Simulation summary

## amorphous InGaZnO4 of low density (5.24 g/cm³), O atom (bonded to 1 In and 2 Ga; to 2 In and 2 Ga without the defect; 3.88 Å from the defect) at interstitial H (charge -1; as a hydroxyl; nearest metals In at 2.5 Å, In at 2.7 Å, Zn at 2.8 Å, In at 2.8 Å and In at 3.1 Å)
LAK on r2SCAN geometries results
remark: such values missed their lab check; a learned potential made the glass; metals trap two of the electrons, and in HSE06 such forms are almost never as stable as charge +1; includes a lasting rearrangement of the glass
¹⁷O quadrupolar coupling constant C_Q: 5.25 MHz